First-principles data

Sc3PdGa5 (P-62m), Pb substituting for Ga (12-fold site), 6.67% Pb by optB88-vdW -> electronic density of states near the Fermi level (within about 0.4 eV) 0.352 states/eV per atom